Computed values

| crystal | symmetry | functional | electron effective mass [m0] |
|---|---|---|---|
| SnCl₄·2H₂O | Pbcn | r2SCAN+rVV10 | 0.69 |
| KMgAlSb2 | C2/m | r2SCAN+rVV10 | 0.30 |
| LaTaO₄ | Pbca | r²SCAN | 0.60 |
| TiFeRuSi | F4̄3m | r²SCAN | 0.92 |
| LiCa7Ge3H3 | Pnma | r²SCAN | 0.80 |
| Ag₂SnGeS₄ | Ama2 | r²SCAN | 0.54 |
| Nb₃O₇F | Cm | r²SCAN | 1.10 |
| Na₂Te₂O₅ | C2/c | r²SCAN | 1.60 |